Calculated properties

pristine Rh(111), C atom (bonded to 3 H and N; one of 4 alike) of intact adsorbed SiMe2(NMe2)2, adsorption density 1.01 nm⁻²
functional: RPBE ΔSCF on r²SCAN+rVV10 geometries
remark: not checked against measurements
core-level C 1s binding-energy shift (relative to C bonded to 3 H and N in gaseous SiMe2(NMe2)2, after adding the adsorbate-free surface's work function): -0.33 eV

Ge monolayer on Si(001)-(2×1), bare except at the reaction site, reaction SnH2* → Sn* + H2(g) (elimination from an adsorbed fragment; the group's H leaves with one of its own H atoms) bridging neighbouring atoms of two dimers in one row (Ge and Ge), in-plane supercell area 2.36 nm²
functional: HSE06-D3(BJ)//r²SCAN+rVV10
remark: not checked against measurements; the surface rearranged as it relaxed
activation barrier (from the start of the path): 0.92 eV
reverse barrier (from the adsorbed products): 1.10 eV